DFT results

Ru [Fm-3m], under a constant hydrostatic pressure of 8 GPa, in shear on (111) along [11-2], other stresses relaxed, stress and strain counted from the hydrostatic state by r2SCAN → length of the most stretched Ru–Ru bond at 0% shear strain 2.656 Å, length of the most stretched Ru–Ru bond at 1.4% shear strain 2.672 Å, length of the most stretched Ru–Ru bond at 3.5% shear strain 2.697 Å, length of the most stretched Ru–Ru bond at 7% shear strain 2.741 Å
RuSi [Pm-3m], in tension along [210], other stresses relaxed by r2SCAN (remark: past the first instability in r2SCAN) → interatomic distance for the most elongated Ru–Ru neighbor pair under 7.5% tensile strain 3.036 Å, interatomic distance for the most elongated Ru–Ru neighbor pair under 10% tensile strain 3.084 Å, interatomic distance for the most elongated Ru–Ru neighbor pair under 12.5% tensile strain 3.139 Å, interatomic distance for the most elongated Ru–Ru neighbor pair under 15% tensile strain 3.199 Å, interatomic distance for the most elongated Ru–Ru neighbor pair under 17.5% tensile strain 3.262 Å, interatomic distance for the most elongated Ru–Ru neighbor pair under 20% tensile strain 3.322 Å